At the RPBE//rev-vdW-DF2 level, HCl(ads) → Cl(ads) + H(ads) on Rh(111) with 4.0 Cl atoms per nm² preadsorbed (1.01 nm² cell) (remark: the saddle is mainly another motion than the bond's breaking; the clean surface's value is doubtful) shows an energy of the transition state less that on the clean surface, both relative to the gas of 0.18 eV.
According to rev-vdW-DF2//r2SCAN+rVV10, the reaction O-H* + O-Zr(C5H5)(NMe2)2* → (O)2Zr(C5H5)(NMe2)* + HNMe2 (later ligand exchange; following O-H* + ZrCp(NMe2)3 → O-Zr(C5H5)(NMe2)2* + HNMe2; the grafted Zr is bonded to one O of the surface) on amorphous SiO2 with 4.1 OH per nm² (1.45 nm² cell) (remark: not checked against measurements; one patch of a glass that a learned potential made) has a reaction energy (to the separated products) of 0.14 eV, a reaction energy (to the adsorbed products, before desorption) of -0.36 eV and a desorption energy of the gaseous product of 0.50 eV.
According to r2SCAN+rVV10//rev-vdW-DF2, SiH₂Cl(ads) → SiHCl(ads) + H(ads) on Si-terminated PtSi(011) (axes b < a < c) (remark: the same calculation in rev-vdW-DF2 missed its lab check) has an activation barrier from the adsorbed reactant of 0.54 eV.
At the HSE level, a B–C defect pair (B_{Si}–C_{Si}) in β-silicon nitride (P6₃/m, no. 176) (in its lowest form at each charge) (remark: the supercell may bias an open shell's anisotropy; not checked against measurements) shows a change in formation energy at a hydrostatic volume change of -1.5% (charge +1, Fermi level at the valence band top) of -259 meV, a change in formation energy at a hydrostatic volume change of +1.5% (charge +1, Fermi level at the valence band top) of 240 meV, a change in formation energy at -2% biaxial strain in the (001) plane (charge +1, Fermi level at the valence band top) of -180 meV, a change in formation energy at +2% biaxial strain in the (001) plane (charge +1, Fermi level at the valence band top) of 14 meV, a change in formation energy at -1% strain under uniaxial stress along [100] in the most favourable orientation (charge +1, Fermi level at the valence band top) of -93 meV and a change in formation energy at +1% strain under uniaxial stress along [100] in the most favourable orientation (charge +1, Fermi level at the valence band top) of -41 meV.
According to transition-state theory on RPBE with PBEsol's prefactor, a single Ni adatom on a (1×1) Ni monolayer on Ru(0001) (remark: not checked against measurements; it's partly embedded in the top layer; the added element's arrangement is assumed; only a scale, as the barrier is under 3 kT) has a rate per path of hopping in the easiest direction (250 °C) of 5.9e+11 s⁻¹ and a rate per path of hopping in the easiest direction (400 °C) of 9.8e+11 s⁻¹.
According to transition-state theory on r2SCAN+rVV10, Mo(CO)6 adsorbed on a full inhibitor layer of hexanethiol (bound by HexSH → C6H13* + S* + ½ H2; 2.6 per nm²), less one molecule per cell, on bare Mo(110) slab (1.54 nm² cell, gas at 10 Pa) (remark: not checked against measurements; the adsorbed molecule has taken so much charge that it has all but reacted; with estimated vibrations) has a log10 of the equilibrium fractional coverage by the intact molecule, ignoring reactions (250 °C) of 0.0.
At the r²SCAN level, the (0001) I2 intrinsic stacking fault in indium phosphide (P6₃mc, no. 186) (repeated every 48 Å) (remark: not checked against measurements; a shift away from the gap comes only from the repetition) shows a calculated band gap narrowing of 0.014 eV, a valence band edge relative to the perfect crystal's of -0.004 eV and a conduction band edge relative to the perfect crystal's of -0.017 eV.
At the r2SCAN+rVV10 level, the etch step (*Ge)SiCl3 + HCl(g) → *GeH + SiCl4(g) (HCl breaking the last Si-Ge back bond; once the site has reacted with 2 Cl2; Ge in place of two of the site's Si neighbours) on (2×1)-reconstructed Si(100) carrying one Cl on every dimer atom (1.18 nm² cell) (remark: this method missed its lab check on barriers; a higher saddle may lie on the way; a lower path may exist; includes the strain of a crowded layer; other bonds change too) shows an activation barrier (from an intermediate) of 2.36 eV, a transition-state energy (relative to the separated reactants) of 0.37 eV and a reverse barrier (from the adsorbed products) of 3.43 eV.
At the HSE06 on r2SCAN geometries level, an O atom (bonded to 1 In and 2 Ga at 1.81 to 2.15 Å) in low-density a-InGaZnO₄ (ρ = 5.53 g/cm³) (defect-free, quenched sample 7) (remark: such values missed their lab check; a learned potential made the glass) shows a quadrupole coupling C_Q of ¹⁷O of 5.66 MHz.
According to DFT-LDA, the antipolar Pbca phase of Hf₀.₅Zr₀.₅O₂ with Sb substituted on 18.8% of the cation sites and 4.69% of the O sites vacant for charge compensation (stress-free, one quasi-random Hf13Zr13Sb6O61 cell) (remark: not checked against measurements; the antipolar phase is strongly distorted) has a shortest edge of the pseudocubic cell of 5.001 Å, a middle edge of the pseudocubic cell of 5.068 Å and a longest edge of the pseudocubic cell of 5.257 Å.
At the HSE06-D3//r2SCAN+rVV10 level, tBuCOOH adsorbed on hydroxylated monoclinic ZrO2(-111), with 4.5 bridging OH per nm² (coverage 0.75 per nm², intact) (remark: not checked against measurements; at best metastable, as a reacted form is lower in r2SCAN+rVV10) shows an adsorption energy (negative if bound) of -1.54 eV.
At the transition-state theory on r2SCAN+rVV10 level, a single Al adatom at a B-type step on Al(111) (remark: this method missed its lab check on barriers; the prefactor is assumed, and may be tenfold off; only a scale, as the barrier is under 3 kT) shows a rate per path of descending the step by exchange (25 °C) of 6.5e+11 s⁻¹, a rate per path of descending the step by exchange (100 °C) of 9.1e+11 s⁻¹, a rate per path of descending the step by exchange (250 °C) of 1.4e+12 s⁻¹ and a rate per path of descending the step by exchange (400 °C) of 1.7e+12 s⁻¹.
At the HSE level, Y–Si co-doped polar o-phase ZrO₂ (Pca2_1) with Y on 6.25% and Si on 3.12% of cation sites, compensated by vacancies on 1.56% of O sites (stress-free, one quasi-random Zr29Y2SiO63 cell, single domain, axis 1 the long one and 3 along the polarization as counted from fluorite) (remark: not checked against measurements) shows a piezoelectric constant e31 of -0.91 C/m², a piezoelectric constant e32 of -1.07 C/m², a piezoelectric constant e15 of -0.03 C/m² and a piezoelectric constant e24 of 0.69 C/m².
According to RPBE, He interstitial migration in rock salt zirconium nitride (path: the lowest for long-range travel) (remark: not checked against measurements) has a lowest principal value of the saddle's elastic dipole less the ground state's orientation average (positive if it expands the crystal) of -6.1 eV, a middle principal value of the saddle's elastic dipole less the ground state's orientation average (positive if it expands the crystal) of 8.3 eV and a highest principal value of the saddle's elastic dipole less the ground state's orientation average (positive if it expands the crystal) of 10.1 eV.
At the B3LYP-D4/C-PCM level, the SnO₂ model cluster Sn(OH)₃-OSn(OH)₃ at the first transition state of its tin–oxygen bond cleavage by HBr in aqueous medium (3 further explicit waters, etchant at 1 mol/L, its parts already together, a path on which the metal first binds the new group; at this point: Sn-Br forms and H transfer) shows a Sn-O distance (bond to the leaving group) of 2.176 Å, a magnitude of the imaginary frequency of 51 cm-1, a Sn-Br distance (forming bond) of 3.524 Å and an angle between the forming bond and the bond to the leaving group of 68 degrees.
At the r2SCAN-D4/SMD//B3LYP-D4 with no outer waters and a literature proton hydration energy level, the aqueous-phase deprotonation [La(OH)(H₂O)₇]²⁺ → [La(OH)₂(H₂O)₅]⁺ + H⁺ + H₂O (remark: the same calculation in ωB97M-V/SMD missed its lab check; the method's mean absolute error on like measurements is 4.0 log units) shows a pKa at 25 °C of 13.4.
At the harmonic transition-state theory on r2SCAN+rVV10//rev-vdW-DF2 level, the reaction chain-C6* → CCCC* + C2* on Ru/Si-terminated CsCl-type RuSi(110) (chain-C6: a chain of bare carbon atoms) (remark: the same calculation in rev-vdW-DF2 missed its lab check on barriers; the surface itself rearranges; a much lower path may exist) shows a log10 of the forward rate constant in s⁻¹ (200 °C) of -6.9, a log10 of the forward rate constant in s⁻¹ (300 °C) of -3.6, a log10 of the forward rate constant in s⁻¹ (400 °C) of -1.2 and a log10 of the backward rate constant in s⁻¹ (300 °C, per site at unit coverages) of 4.6.
According to PBE0-D3(BJ)/SMD//B3LYP-D4, the aqueous cleavage of the Y-O bond of YCl2(H2O)-OY(OH)2(H2O) (a cluster model of Y2O3) by H2O2 (keeping its O-O bond) (3 further explicit waters, etchant at 1 mol/L, an alternative to the lowest path found, a path on which the metal first binds the new group) (remark: this method missed its lab check; rough, as a constrained structure stands in for a saddle; the metal has fewer neighbors than in many solids, so may react far more easily than its film; the metal may hold too few waters; ωB97M-V's barriers on metals are below measured ones; forms with a further bridge, which can be much lower, were left out) has a Gibbs energy barrier at 25 °C (largest rise from the reactants or any minimum reached first) of 38.8 kJ/mol.
At the r2SCAN-D4//ωB97X-D3(BJ) level, the gas-phase dissociative ionization e⁻ + SiMe2(NEt2) → SiMe2 + NEt2⁺ (rearranged) + 2 e⁻ (remark: not checked against measurements) shows a thermochemical threshold energy at 0 K of 8.19 eV.
According to HSE06 on r2SCAN+rVV10 geometries, a free-standing (001) film of 6 cation layers cut from tetragonal (P42/nmc) HfO2 (indexed on a 3.6 × 3.6 × 5.2 Å cell, bare) (remark: not checked against measurements) has a surface energy (mean of both faces) of 1.3 J/m2, an energy relative to the bulk monoclinic (P21/c) phase of 506.2 meV per cation, an energy of the crystal that it was cut from relative to the bulk monoclinic (P21/c) phase of 154.7 meV per cation and a magnitude of the difference between its faces' vacuum levels of 0.00 eV.
At the ωB97M(2) with measured sublimation enthalpies level, the reaction IrCp(CO)2(g) + 23/2 O3(g) → Ir(s) + 5 CO2(g) + 2 CO(g) + H2(g) + 23/2 O2(g) + 3/2 H2O(g) (remark: the same calculation in ωB97M-V missed its lab check) shows a reaction enthalpy at 298 K of -44.88 eV.
At the rev-vdW-DF2//r2SCAN+rVV10 level, SiH3(NMe2) adsorbed on bare β-Ga2O3(010) (coverage 0.73 per nm², intact) (remark: not checked against measurements; the surface is metastable, as it has a lower form; at best metastable, as a reacted form is lower in r2SCAN+rVV10) shows an adsorption energy (negative if bound) of -2.18 eV.
At the HSE06-D3(BJ)//r2SCAN+rVV10 level, the reaction Ni* + pyridine(g) → Ni(py)* (py = pyridine) at the added Ni atom (originally bonded to 4 Cl) on NiCl₂(101̄4) plus one NiCl₂ unit (1.44 nm² cell) (remark: not checked against measurements) shows a reaction energy of the ligand's uptake of -2.03 eV.
According to r2SCAN+rVV10//rev-vdW-DF2, a layer of Ti adatoms on the Al-terminated (110) face of gamma-phase TiAl (1.37 nm² cell) (remark: not checked against measurements; lies above a mixture of thinner and denser layers in rev-vdW-DF2; the energy of spin polarization is rev-vdW-DF2's; the slab's lower magnetic state isn't used) has a mean formation energy per adsorbate (4.4 per nm², against Ti(s)) of 0.36 eV, a mean formation energy per adsorbate (11.7 per nm², against Ti(s)) of 0.21 eV and a mean formation energy per adsorbate (13.1 per nm², against Ti(s)) of 0.18 eV.